Compound, System, Functional, Remark, Core-level Zn 2p binding-energy shift (relative to its element's mean in the defect-free film) [eV]
amorphous InGaZnO4 of low density (5.24 g/cm³), "Zn atom (neighbours O at 1.96, 1.99, 2.03 and 2.05 Å; nearest metal In at 3.16 Å; 2.34 Å from the defect) at an O vacancy (charge +2; the missing O was bonded to 2 In and 2 Zn; nearest metals Zn at 2.3 Å, In at 2.5 Å, Zn at 3.1 Å, Ga at 3.3 Å and In at 3.3 Å)", HSE06 ΔSCF on r²SCAN geometries, "not checked against measurements; a learned potential made the glass; without the cell's charged background, about 0.2 eV higher per unit of positive charge", 0.71